Y2Ni16Zn in R3m by DFT-r2SCAN → d_NN(Ni–Ni) 2.35 angstrom, minimum nickel–zinc bond distance d_min 2.35 angstrom, minimum yttrium–nickel bond distance d_min 2.88 angstrom
Ag2BiAsS4 in Imma by DFT-r2SCAN → minimum arsenic–sulfur bond distance d_min 2.65 angstrom, minimum silver–sulfur bond distance d_min 2.69 angstrom, minimum bismuth–sulfur bond distance d_min 2.79 angstrom
Sc8NiIn3 in P63mc by DFT-r2SCAN → minimum scandium–nickel bond distance d_min 2.51 angstrom, minimum scandium–indium bond distance d_min 2.91 angstrom
ZrIr2Zn in Fm-3m by DFT-r2SCAN → minimum iridium–zinc bond distance d_min 2.73 angstrom, minimum zirconium–iridium bond distance d_min 2.73 angstrom
CaCo9Si4 in I4/mcm by DFT-r2SCAN → d_NN(Co–Co) 2.25 angstrom, minimum cobalt–silicon bond distance d_min 2.29 angstrom, minimum calcium–cobalt bond distance d_min 3.11 angstrom
CaLaPt2Zn2 in P-3m1 by DFT-r2SCAN → minimum platinum–zinc bond distance d_min 2.55 angstrom, minimum calcium–zinc bond distance d_min 3.10 angstrom, minimum lanthanum–platinum bond distance d_min 3.18 angstrom
Li3TbEr2Se6 in C2/m by DFT-r2SCAN → minimum lithium–selenium bond distance d_min 2.81 angstrom, minimum erbium–selenium bond distance d_min 2.83 angstrom, minimum terbium–selenium bond distance d_min 2.86 angstrom
Ca2Rh5AgB2 in P4/mbm by DFT-r2SCAN → minimum rhodium–boron bond distance d_min 2.15 angstrom, minimum calcium–boron bond distance d_min 2.77 angstrom, minimum rhodium–silver bond distance d_min 2.79 angstrom
Ti3VN4 in Pm-3m by DFT-r2SCAN → minimum titanium–nitrogen bond distance d_min 2.11 angstrom, minimum vanadium–nitrogen bond distance d_min 2.11 angstrom
FrTaBr6 in C2/c by r2SCAN+rVV10 → minimum tantalum–bromine bond distance d_min 2.52 angstrom, minimum francium–bromine bond distance d_min 3.76 angstrom
VFe6Rh in P4/mmm by DFT-r2SCAN → d_NN(Fe–Fe) 2.51 angstrom, minimum vanadium–iron bond distance d_min 2.51 angstrom, minimum iron–rhodium bond distance d_min 2.53 angstrom
CsScTe3O8 in P-1 by DFT-r2SCAN → minimum tellurium–oxygen bond distance d_min 1.86 angstrom, minimum scandium–oxygen bond distance d_min 2.09 angstrom, minimum cesium–oxygen bond distance d_min 3.04 angstrom
RbTl2CdBr5 in I4/mcm by r2SCAN+rVV10 → minimum cadmium–bromine bond distance d_min 2.60 angstrom, minimum thallium–bromine bond distance d_min 3.24 angstrom, minimum rubidium–bromine bond distance d_min 3.58 angstrom
CuCdCl4·4H2O in P-1 by r2SCAN+U+rVV10 → minimum oxygen–hydrogen bond distance d_min 0.97 angstrom, minimum copper–oxygen bond distance d_min 1.93 angstrom, minimum hydrogen–chlorine bond distance d_min 2.25 angstrom, minimum copper–chlorine bond distance d_min 2.34 angstrom, minimum cadmium–chlorine bond distance d_min 2.60 angstrom
RuAl5 in P-62m by DFT-r2SCAN → d_NN(Al–Al) 2.62 angstrom, minimum ruthenium–aluminum bond distance d_min 2.71 angstrom
Nb14VSn in P4/mmm by DFT-r2SCAN → d_NN(Nb–Nb) 2.79 angstrom, minimum niobium–vanadium bond distance d_min 2.82 angstrom, minimum niobium–tin bond distance d_min 2.93 angstrom
Ce2OS2 in Pnma by DFT-r2SCAN → minimum cerium–oxygen bond distance d_min 2.33 angstrom, minimum cerium–sulfur bond distance d_min 2.84 angstrom
ScPd8Bi2 in Immm by DFT-r2SCAN → minimum scandium–palladium bond distance d_min 2.77 angstrom, d_NN(Pd–Pd) 2.78 angstrom, minimum palladium–bismuth bond distance d_min 2.79 angstrom
BaLa2Mn2O7 in I4/mmm by r2SCAN+U → minimum manganese–oxygen bond distance d_min 1.98 angstrom, minimum lanthanum–oxygen bond distance d_min 2.35 angstrom, minimum barium–oxygen bond distance d_min 2.79 angstrom
Na3In3OsO8 in R-3m by DFT-r2SCAN → minimum osmium–oxygen bond distance d_min 2.03 angstrom, minimum indium–oxygen bond distance d_min 2.20 angstrom, minimum sodium–oxygen bond distance d_min 2.42 angstrom
AcSb in Fm-3m by r2SCAN+rVV10 → minimum actinium–antimony bond distance d_min 3.39 angstrom
Ta2Nb3W3 in Immm by DFT-r2SCAN → minimum tantalum–tungsten bond distance d_min 2.74 angstrom, minimum niobium–tungsten bond distance d_min 2.75 angstrom
BaLaN4 in C2 by DFT-r2SCAN → d_NN(N–N) 1.25 angstrom, minimum lanthanum–nitrogen bond distance d_min 2.42 angstrom, minimum barium–nitrogen bond distance d_min 2.61 angstrom
ScMg2Au3 in P4/mmm by DFT-r2SCAN → minimum magnesium–gold bond distance d_min 2.84 angstrom, minimum scandium–gold bond distance d_min 2.90 angstrom